Computed values

compound	symmetry	case	functional	remark	result
GeCl4 on clean monoclinic ZrO2(-111)	-	molecular adsorption, coverage 0.75 nm⁻²	r²SCAN+rVV10	at best metastable, as a reacted form is lower in r2SCAN+rVV10	distortion energy of the surface on adsorption 1.87 eV; adsorbate strain energy (distortion/interaction analysis) 2.99 eV; interaction energy of the deformed adsorbate and surface -6.63 eV; adsorption energy contribution from nonlocal vdW correlation -0.55 eV; change in zero-point vibrational energy on adsorption 0.03 eV; highest harmonic vibrational frequency of the adsorbate 434 cm⁻¹
gas-phase ligand exchange Ir(CH2CHCHCH2)Cp + Al(CH3)3 → Ir(CH2CHCHCH2)(CH3) + Al(CH3)2Cp	-	-	transition-state theory with Eckart tunneling on PBE0-D3(BJ)//ωB97X-D3(BJ)	not checked against measurements; in ωB97M-V at 300 °C it's limited by the products' separation, so only an upper bound	log10(k_∞/cm³ molecule⁻¹ s⁻¹) at 100 °C -32.8; log10(k_∞/cm³ molecule⁻¹ s⁻¹) at 200 °C -27.6; log10(k_∞/cm³ molecule⁻¹ s⁻¹) at 300 °C -24.2; log10(k_∞/cm³ molecule⁻¹ s⁻¹) at 400 °C -22.3
anatase TiO2	I41/amd	Cr on Ti's site, charge +2, spin 1, about Cs symmetry, nucleus: O with 1 Cr at 1.87 Å and 2 Ti at 2.00 to 2.01 Å, 1.87 Å from the atom with the most spin, mean of 2 alike	HSE06 hybrid DFT	a lower, rearranged state exists; the ground state is unsure	atomic p spin population ρ_p (PAW sphere) 0.057 electrons
RuAl	Pm-3m	K replacing Al (K_Al)	PBEsol on r²SCAN geometries	not checked against measurements	dissolution energy of K with elemental bulk K and Al as reference states 7.76 eV
diffusion of the interstitial Al along the Σ5 (310)[001] symmetric tilt grain boundary in rock-salt TiN	-	-	r2SCAN meta-GGA	not checked against measurements	ΔE_m ([001]) 3.56 eV; ΔE_m ([1-30]) 3.49 eV; lowest-direction migration energy relative to bulk 1.59 eV; migration barrier in the easiest direction minus the bulk's, plus the segregation energy -5.02 eV
polar orthorhombic HfO2	Pca2_1	Si–N complex (Si_Hf–N_O), charge -1, at a 4-fold site of O, C1 symmetry, local vibrational mode: the highest of 3	HSE06 at r²SCAN's lattice	its lab check passed, but had no case like this; the structure may be metastable in r2SCAN	harmonic vibrational frequency 888 cm⁻¹
the aqueous cleavage of the Si-O bond of Si(OH)2F-OSiH3 (a cluster model of SiO2) by water	-	6 further explicit waters, in pure water, associative path	B3LYP-D4/C-PCM	this method missed its lab check	Gibbs energy change at 25 °C on going from the structure at the foot of the ωB97M-V barrier to the one at its top 48.6 kJ/mol
B on Si's site near the interface of SiO2 on Si(001)	-	7.8 Å into the Si from interface 1	HSE06 hybrid DFT	one site in one model; shallow levels aren't counted	Fermi-level-independent charge state within the band gap of Si -1 e
alpha-Al2O3	R-3c	Zr–La complex (Zr_Al–La_Al), charge 0, spin 1/2, about C3 symmetry, nucleus: O with 3 Al at 1.81 to 1.94 Å and 1 La at 2.15 Å, 4.06 Å from the atom with the most spin, mean of 3 alike	r²SCAN on HSE06 geometries	-	¹⁷O nuclear quadrupole coupling e²Qq/h 3.80 MHz; Voronoi atomic spin population ρ 0.004 electrons
Ge(110), with one H on each top Ge atom, after adsorbing 2.2 HCl per nm²	-	reaction HCl(g) → HCl(surface, split or whole), 1.36 nm² cell	(RPA+rSE)@PBEsol//r²SCAN+rVV10	r2SCAN+rVV10 missed its lab check on metals; a rebuilt layer, which a real surface needn't reach	average reaction energy from zero to this coverage -0.37 eV
additional rhodium atom in the amorphous TiO2 matrix	-	charge state +1, averaged over cells	PBEsol on r²SCAN geometries	not checked against measurements; a learned potential made the glass	migration barrier over 10 Å from the lowest-energy site 2.05 eV
amorphous TiSi2O6	-	one triplet O2 molecule, at one cell's bottleneck, in a ring of 2 Ti, 4 Si and 6 O atoms, centred 1.97 Å from the nearest atom of the undisturbed glass, closest contact O to O 2.52 Å	r²SCAN on r²SCAN+rVV10 geometries	not checked against measurements; a learned potential made the glass; the search can miss sites where the gas takes an electron or reacts	activation energy of permeability (peak of the lowest-barrier path across the glass, gas-phase reference) 0.95 eV; bottleneck energy of the easiest diffusion path through the glass, relative to the most stable site 1.05 eV
bare (111)-oriented copper surface	-	C atom (bonded to 2 H and 2 C; one of 2 alike) of intact adsorbed tricarbonyl(1,3-cyclohexadiene)ruthenium, areal coverage of 1.14 per square nanometer	r²SCAN+rVV10	partly dissociated, with a bond stretched by over 18%; at best metastable, as a reacted form is lower	z − z(top heavy atom of the adsorbate-free surface) 4.2 Å
AlFI2* → AlFI* + I* on the Al-terminated NiAl(100) surface	-	-	harmonic transition-state theory on optB88-vdW//rev-vdW-DF2	the same calculation in rev-vdW-DF2 missed its lab check on barriers; no saddle, as the path falls straight to the products	log10 k_fwd (s⁻¹) at 200 °C 12.7; log10 k_fwd (s⁻¹) at 300 °C 12.7; log10 k_fwd (s⁻¹) at 400 °C 12.7; log10 of the site-normalized backward rate constant in s⁻¹ at unit coverages, 300 °C 11.2; log₁₀ of the surface reaction probability per collision from the gas phase at 300 °C 0.0
amorphous SiO2 with 4.1 OH per nm²	-	reaction O-H* + O-SbCl2* → (O)2SbCl* + HCl (later ligand exchange; following O-H* + SbCl3 → O-SbCl2* + HCl; the grafted Sb is bonded to one O of the surface), 1.45 nm² cell	ωB97M-V//r²SCAN+rVV10	not checked against measurements; one patch of a glass that a learned potential made	energy of reaction to the separated products 0.73 eV; ΔE_rxn (adsorbed products, before desorption) 0.32 eV; energy cost of desorbing the gaseous product from the surface 0.41 eV
Al–As bond oxidation in Al(OH)2(H2O)-AsH2 (AlAs cluster model) by aqueous H2O2	-	multistep oxidation in 1 M etchant with 3 extra explicit solvent waters	ωB97M-V/SMD//B3LYP-D4	this method missed its lab check; the metal has fewer neighbors than in many solids, so may react far more easily than its film; the metal may hold too few waters; ωB97M-V's barriers on metals are below measured ones	Δ‡G at 25 °C (greatest increase from the reactants or any preceding local minimum) 56.3 kJ/mol; log10 k (Eyring, per bond, k in s⁻¹, 25 °C, 1 M etchant) 2.9
adsorbate-free GaAs(110)	-	band of the rock of CH3 bonded to N (mixed with the umbrella of CH3 bonded to Si; the higher in wavenumber of 2 such; one mode per cell) at the reacting site after the step SiMe3(NMe2) → SiMe3* + NMe2*, slab model with a cell area of 1.4 nm²	DFT (PBEsol)	the product may have lower forms	harmonic frequency 1219 cm⁻¹
additional silver atom in the amorphous Zr2Al2O7 matrix	-	charge q = -1, E_F − E_VBM = E_g/2, mean of the per-cell minimum-energy sites	PBEsol on r²SCAN geometries	not checked against measurements; a learned potential made the glass; charge or spin leaves the guest in some cells	E_sol vs. bulk Ag 3.85 eV; formation energy with μ_Ag set to the energy of an isolated Ag atom 0.76 eV
short-circuited TiN(111)/HfO2(001)/TiN(111) capacitor with a polar Pca2_1 film and Ti-terminated electrodes	-	thickness: 8 cation planes, electrodes: TiN (B1) strained to the film, model: abrupt single-domain, P reference: cubic fluorite	r²SCAN+rVV10	this method missed its lab check; includes any change in the interface's bonding	n-type Schottky barrier for P away from the electrode relative to P toward it -0.12 eV
MgZn7Se8	F-43m	As on Mg's site, an ordered alloy	G0W0 from r²SCAN + r²SCAN relaxation energies	a charge may not be stable; the host's gap may be too narrow; not converged with the cell's size; not checked against measurements	double donor level (2+/+) above E_v 0.48 eV
amorphous indium gallium zinc oxide with an atomic ratio of In:Ga:Zn = 3:2:1	-	O atom (bonded to 1 In, 1 Ga and 1 Zn; 1.67 Å from the defect) at interstitial H (charge +1; as a hydroxyl; nearest metals Ga at 2.2 Å, Ga at 2.4 Å, Zn at 2.5 Å, In at 3.0 Å and In at 3.0 Å)	r2SCAN meta-GGA	such values missed their lab check; a learned potential made the glass	nuclear quadrupole coupling constant C_Q of ¹⁷O -3.60 MHz; quadrupole asymmetry parameter η 0.66
gas-phase formation of TiI4 and HF from TiFI3 and HI by protonolysis	-	-	ωB97M-V//ωB97X-D3(BJ)	-	Eckart tunnelling correction κ for the highest-energy TS at 100 °C 1.6; Eckart tunnelling correction κ for the highest-energy TS at 200 °C 1.3; Eckart tunnelling correction κ for the highest-energy TS at 300 °C 1.2; Eckart tunnelling correction κ for the highest-energy TS at 400 °C 1.1
4H-SiC	P6_3mc	O–N complex (O_C–N_C), hexagonal–hexagonal C site pair, spin magnetic moment per defect of 0 μB at charge +3 and 1 μB at charge +2	HISS	the pair isn't bound at some charges; this method missed its lab check	triple donor level (3+/2+) above E_v 1.94 eV; triple donor level (3+/2+) below E_c 1.74 eV
Sb substituting for one Si atom at a depth of 5.4 Å in Sc-terminated ScSi(010)	-	axis convention c < a < b	r²SCAN+rVV10 on rescaled rev-vdW-DF2 geometries	the same calculation in rev-vdW-DF2 missed its lab check on pure metals; run without spin, though it may be magnetic	ΔE_sub (Sb from SbH3(g) − 3/2 H2(g), Si to Si(s)) -0.67 eV